DFT results

compound, system, functional, remark, "most-stable-site segregation energy, bulk NiSi same-site reference, negative when bound [eV]"
W_Si substitutional defect at the (110) twin boundary of MnP-type NiSi, 1.47 solute atoms per nm², r2SCAN, not checked against measurements, -1.41